Simulation summary

Formula; Symmetry; Case; Theory; Remark; Total energy with respect to the C2/m configuration with 44% unlike-atom pairs [meV per atom]
Nb2TaC3; No. 8; -; WC; doubtful: it includes the strain energy of another functional's geometry; -0.089
Hf3CN2; No. 12; C2/m atomic arrangement with 39% mixed pairs; SCAN; doubtful: it includes the strain energy of another functional's geometry; 6.762
Ta2WTi; No. 15; -; SCAN; doubtful: it includes the strain energy of another functional's geometry; -1.419
Zr3CN2; C2/m; C2/m order with 50% unlike pairs; DFT-r2SCAN; doubtful: it includes the strain energy of another functional's geometry; 1.443
TiZr2N3; No. 12; C2/m atomic arrangement with 50% mixed pairs; DFT-PBEsol; doubtful: it includes the strain energy of another functional's geometry; 7.976
Sc2InN3; C2/m; C2/m order with 39% unlike pairs; WC; doubtful: it includes the strain energy of another functional's geometry; -0.516
Nb2HfC3; No. 12; -; LDA (VWN); doubtful: it includes the strain energy of another functional's geometry; 1.583
Ni2BaGeAs; No. 12; C2/m atomic arrangement with 56% mixed pairs; WC; doubtful: it includes the strain energy of another functional's geometry; -7.384